DFT results

We ran DD-PBE0 on HSE06 geometries on a Nb substitutional in diamond cubic elemental silicon (charge -1, spin 1, about Td symmetry, nucleus: Nb with 4 Si at 2.50 Å, part of the defect and with the most spin) (remark: not checked against measurements) and found that its ⁹³Nb quadrupole coupling constant e²Qq/h is 0.00 MHz.